Simulation summary

Si dangling bond back-bonded to three O atoms near the interface of SiO2 on Si0.75Ge0.25(110) strained to Si, 4.3 Å into the amorphous SiO2 from interface 2, total charge 0, reaction: Si• + H2 → Si-H + H; r²SCAN+rVV10 (remark: one path at one site in one model; the reactants have a lower arrangement; the products have a lower arrangement; the same calculation in HSE06 missed its lab check); reaction energy (final less initial state): 0.17 eV